Calculated properties

crystal & system & method & remark & 0/-2 trap level above the valence band edge of 4H-SiC [eV] \\
\hline
interstitial C near the interface of SiO2 on 4H-SiC(1-100) & 1.0 Å into the amorphous SiO2 from interface 2, bonded to 1 C + 3 Si at charge +2, bonded to 1 C + 2 Si at charge -2 & HISS & one site in one model; one charge is only metastable; includes a wider rearrangement of the stack; the defect moves or rebonds away from this site; not converged with the cell's size; its depth differs with its charge; the same calculation in HSE06 missed its lab check & 4.32 \\